DFT results

We ran GGA-PBEsol on the band of the symmetric N-H stretch of weakly hydrogen-bonded NH2 bonded to Si (2 modes per cell) at the reacting site before the step N-H* + SiMe2(NMe2)2 → N-SiMe2(NMe2)* + HNMe2 on NH2/NH-terminated β-Si3N4(0001) (6.0 NH2 nm⁻², 6.0 NH nm⁻²) (1.5 nm² per periodic cell) and found that its ⟨d⟩ of the stretching bonds is 1.023 Å.
We ran rev-vdW-DF2 on the band of the symmetric Ge-H stretch of GeH3 bonded to Si (one mode per cell) at the reacting site after the step GeH4(g) → GeH3* + H* (at an adatom and the nearest rest atom (bare Si and bare Si)) on clean Si(111)-2×2 with adatoms (1.5 nm² per periodic cell) (remark: the product may have lower forms) and found that its ⟨d⟩ of the stretching bonds is 1.542 Å.